Crystal  Symmetry  Method  Formation energy [eV atom⁻¹]
Cs3Sn2Sb2Br  Fmmm  r2SCAN  -0.82
Be(N3)Cl  P-6  r²SCAN+rVV10  -0.44
Nb2FeH2  I4/mmm  r2SCAN  -0.14
Rb2MgSiSe4  C2  r²SCAN+rVV10  -1.22
Li2Pd2Sn  R-3m  PBE  -0.56
KNbO2  P63/mmc  rev-vdW-DF2  -2.29
K2YScO4  P2/c  r2SCAN  -3.00
Ni2NbAl  Fm-3m  r2SCAN  -0.45